Simulation summary

[r2SCAN+rVV10] In2Se3 (space group Cc): magnetic moment = 0.00 μB/atom
[Ziman's formula (on r2SCAN's electron-phonon coupling, with PBEsol's spin-orbit correction)] HfW7 (space group Im-3m): rise of the phonon-limited resistivity with temperature at 300 K in r2SCAN, with any correction for spin-orbit coupling = 0.366 % per K
[r2SCAN+rVV10] MgBe2Se3 (space group Cc): shear modulus = 35 GPa, Young's modulus = 91 GPa
[r2SCAN+rVV10] Hf6PtC4 (space group C2/m): shear modulus = 113 GPa, Young's modulus = 283 GPa